Calculated properties

| Crystal | Case | Functional | Result |
|---|---|---|---|
| the second intermediate in the aqueous cleavage of the Al-As bond of AlCl2(H2O)-AsH2 (a cluster model of AlAs) by HCl | 3 further explicit waters, etchant at 1 mol/L, its parts already together, a path on which the metal first binds the new group; at this point: with the bond whole and a new group other than water on the metal | B3LYP-D4/C-PCM | length of the Al–As bond to the leaving group 2.700 Å |
| TS1 for Al–As cleavage by HBr in the AlAs cluster model Al(OH)2(H2O)-AsH2 in aqueous solution | 3 further explicit waters, etchant at 1 mol/L, its parts already together, direct path with no adduct; at this point: H transfer | B3LYP-D4/C-PCM | length of the Al–As bond to the leaving group 2.458 Å; imag. freq. (abs. value) 1120 1/cm |